We ran DD-RSH-CAM on B on Ge's site in α-quartz GeO2 (P3121) (remark: this charge state isn't settled) and found that its distance from the B atom to its nearest neighbour, O (charge +1) is 1.31 Å and its displacement of the B atom from the lattice site (charge +1) is 0.61 Å.